First-principles data

PBE gives SnSiO4 in C2 (+2.4% biaxial strain in the (010) plane) a direction-averaged hole mass mh (harmonic mean) of 1.903 m_e, an energy relative to the unstrained structure of 3.859 meV per atom and a direction-averaged in-plane stress σip (positive for tension) of 1.680 GPa.
B3LYP gives In3As2Sb in I-4m2 a computed min. direct gap of 0.456 eV.
PBEsol gives Cu3 Fe1 Mn1 Ni3 in P-4m2, #115 an E_f of 0.05 eV atom⁻¹.
r2SCAN gives ordered Sn0.125Si0.875 in P3m1, #156 (under biaxial strain of +2% in the (0001) plane) a lattice parameter along the a axis of 4.008 angstrom, a cell length c of 12.91 angstrom, a mass density of 2.915 g/cc, an average nearest-neighbor distance ⟨dNN⟩ of 2.394 angstrom, a min. Si–1NN distance of 2.355 angstrom and a maximum distance from Si to its first-shell neighbors of 2.594 angstrom.